Simulation summary

r2SCAN+rVV10 gives HNMe2 adsorbed on GaN(10-10), with one NH2 on each top Ga and one H on each top N (molecular adsorption, coverage 1.01 nm⁻²) a shortest H···N hydrogen-bond distance in N-H···N, adsorbate as donor of 2.10 Å and a largest adsorption-induced change in N-H bond length of 0.010 Å.